{"compound": "yttrium iridium oxide (YIr2O6)", "space_group": "P-31m, No. 162", "system": "(11-20) slab, 7.8 Å thick film", "method": "DFT-LDA", "remark": "not the ground state", "mean density of states in a window of roughly ±0.2 eV centred on E_F [states/eV per atom]": 0.524}
{"compound": "intermetallic CaLaCuGa (110)", "space_group": "F-43m, No. 216", "system": "12.8 Å thick film", "method": "HSE12s", "mean density of states in a window of roughly ±0.2 eV centred on E_F [states/eV per atom]": 0.596}